| Formula | Space group | Case | Theory | Remark | Result |
|---|---|---|---|---|---|
| niobium(IV) selenide | - | arsenic substitutional on selenium in a sheet, 12.5% As | DFT (PBE) | - | DOS near EF (about ±0.4 eV) 0.763 states/eV per atom |
| Cd4Mg2S3Se3 | P-3m1, no. 164 | - | WC | doubtful | DOS near EF (about ±0.4 eV) 0.089 states/eV per atom |
| Hf2Zr2CN3 | R-3m, no. 166 | - | SCAN | - | DOS near EF (about ±0.4 eV) 0.245 states/eV per atom |
| SnPtSSe3 | P3m1, no. 156 | antimony substitutional on sulfur, 1 in 4 | PBE+D3(BJ) | - | DOS near EF (about ±0.4 eV) 0.231 states/eV per atom |
| TiTaGe2Si2 | C2 | In substituting for Si (10-fold site), 8.33% In | DFT (PBEsol) | - | DOS near EF (about ±0.4 eV) 0.309 states/eV per atom |
| NbMoS4 | P-3m1 | neutral S-on-Mo antisite, 36-atom cell | DFT-LDA | doubtful | DOS near EF (about ±0.4 eV) 0.460 states/eV per atom |
| MoSiO4 | Cmmm | F substituting for O (next to 1 Si), 12.5% F | DFT (PBEsol) | doubtful: the cells may differ in a second way, such as a distortion that only some of them made, so their differences needn't come from the stated change | DOS near EF (about ±0.4 eV) 0.234 states/eV per atom |
| Ti2TaVO8 (titanium tantalum vanadium oxide) | Pmm2, no. 25 | - | DFT (PBE) | - | DOS near EF (about ±0.4 eV) 0.263 states/eV per atom; spin polarization near EF 51.57 %; maximum local spin moment 1.501 Bohr magnetons |
| ordered Ta0.75Nb0.25C | Pm-3m, no. 221 | hafnium substitutional on niobium, 1 in 4 | optB88-vdW | - | DOS near EF (about ±0.4 eV) 0.333 states/eV per atom |
| Ba2SbVO6 | P4/mmm | neutral Cu interstitial, 30-atom cell | vdW-DF-cx | - | DOS near EF (about ±0.4 eV) 0.300 states/eV per atom; spin polarization near EF 78.13 %; M_tot per cell 4.54 Bohr magnetons; maximum local spin moment 1.404 Bohr magnetons |
| LaFeSi | P4/nmm | - | DFT (PBE) | - | DOS near EF (about ±0.4 eV) 0.816 states/eV per atom |
| SnSi3C2Ge2 | R3m | Ga substituting for Sn, 1 in 4 | DFT (PBEsol) | - | DOS near EF (about ±0.4 eV) 0.137 states/eV per atom |
| Al4HfZrC5 (aluminum hafnium zirconium carbide) | R3m, no. 160 | nitrogen substitutional on carbon (site 4 of 5), 20% N | r2SCAN meta-GGA | - | DOS near EF (about ±0.4 eV) 0.079 states/eV per atom |
| Ti3IrSi4 | Pm | Ge substituting for Si (site 1 of 4), 1 in 16 | DFT (PBEsol) | - | DOS near EF (about ±0.4 eV) 0.563 states/eV per atom |
| CsTiBr3 (cesium titanium bromide) | P63/mmc, no. 194 | - | DFT (PBE) | - | DOS near EF (about ±0.4 eV) 0.525 states/eV per atom; spin polarization near EF 76.48 %; maximum local spin moment 1.408 Bohr magnetons |
| face-centered cubic titanium | - | neutral hydrogen interstitial, 36-atom cell | DFT (PBE) | - | DOS near EF (about ±0.4 eV) 1.574 states/eV per atom |
| fluorite-type nickel disilicide | - | - | DFT (PBEsol) | doubtful | DOS near EF (about ±0.4 eV) 0.263 states/eV per atom |
| Tc | Fm-3m | Ru substituting for Tc, 1 in 27 | LAK | - | DOS near EF (about ±0.4 eV) 0.989 states/eV per atom |
| PdNiGe2 | Pmn21 | (100) surface, 3.6 Å film | DFT (PBE) | - | DOS near EF (about ±0.4 eV) 0.596 states/eV per atom |
| SmMn2Si2 | I4/mmm | Sb substituting for Si, 1 in 10 | DFT (PBEsol) | doubtful | DOS near EF (about ±0.4 eV) 1.757 states/eV per atom; spin polarization near EF 58.02 % |
| perovskite potassium bismuthate | - | - | WC | doubtful | DOS near EF (about ±0.4 eV) 0.382 states/eV per atom |
| HfZrH4 | C2/m | F substituting for H (6-fold site), 25% F | WC | doubtful: the average over energy may be far from the value at the Fermi level itself, and can even change the other way | DOS near EF (about ±0.4 eV) 0.236 states/eV per atom |
| C49 titanium disilicide | - | antimony substitutional on silicon (12-fold site), 12.5% Sb | DFT (PBEsol) | - | DOS near EF (about ±0.4 eV) 0.442 states/eV per atom |
| Ti2NbVN4 (titanium niobium vanadium nitride) | Pmmm, no. 47 | hydrogen substitutional on nitrogen (next to 2 Nb and 4 Ti), 25% H | DFT (PBEsol) | - | DOS near EF (about ±0.4 eV) 0.525 states/eV per atom |